DFT results

Q: What does HSE give for Ge on Ga's site next to Mn on Ga's site in wurtzite GaN (P63mc) (charge +1, spin 2, about C1 symmetry, nucleus: Ga with 4 N at 1.93 to 1.97 Å, 3.18 Å from the atom with the most spin) (remark: the isotropic part lacks core polarization)?
A: The isotropic hyperfine parameter a(⁶⁹Ga) is 17.8 MHz and the axial hyperfine coupling constant b of ⁶⁹Ga (with A∥ = a + 2b) is 1.19 MHz.

Task: estimate the r2SCAN on HSE06 geometries result for the Si-Ti pair (Si_Ga–Ti_Ga) in beta-gallia (C2/m) (charge +1, spin 1/2, on the Ga site with 4 O at a mean 1.84 Å and the Ga site with 6 O at a mean 2.00 Å, about Cs symmetry, nucleus: Ga with 6 O at 1.93 to 2.08 Å, 3.07 Å from the atom with the most spin, mean of 2 alike) (remark: the isotropic part lacks core polarization; in a test radical the isotropic part was over 25% off the all-electron value).
Answer: isotropic hyperfine parameter a(⁶⁹Ga) 218 MHz and axial hyperfine coupling constant b of ⁶⁹Ga (with A∥ = a + 2b) 1.26 MHz